At the HSE06 on r2SCAN geometries level, a Zn atom (bonded to 4 O; 3.09 Å from the defect) at interstitial H (charge -1; as H on metal; nearest metals Ga at 1.6 Å, Zn at 2.9 Å, Zn at 3.1 Å, Ga at 3.2 Å and Zn at 3.4 Å) in a-GaZnO (Ga:Zn = 1:2) (remark: such values missed their lab check; a learned potential made the glass; usually not the lowest form at this charge) shows a ⁶⁷Zn quadrupolar coupling constant C_Q of -21.1 MHz.
At the DFT (r2SCAN) level, a Zn atom (bonded to 4 O at 1.91 to 2.00 Å) in amorphous In-Zn oxide (In:Zn = 1:2) (defect-free, quenched sample 3) (remark: such values missed their lab check; a learned potential made the glass) shows a ⁶⁷Zn quadrupolar coupling constant C_Q of -16.8 MHz and a quadrupolar asymmetry parameter η_Q of 0.61.
At the HSE06 on r2SCAN geometries level, a Zn atom (neighbours O at 1.94, 2.01 and 2.04 Å; H at 1.66 Å; nearest metal Zn at 2.73 Å; 1.66 Å from the defect) at an O vacancy holding two H (charge 0; as two H on metals; the missing O was bonded to 4 Zn; nearest metals Zn at 1.9 Å, Zn at 1.9 Å, Zn at 2.3 Å, Zn at 2.4 Å and Zn at 3.1 Å) in a-InZnO (In:Zn = 1:5) (remark: such values missed their lab check; a learned potential made the glass) shows a ⁶⁷Zn quadrupolar coupling constant C_Q of 9.8 MHz and a quadrupolar asymmetry parameter η_Q of 0.84.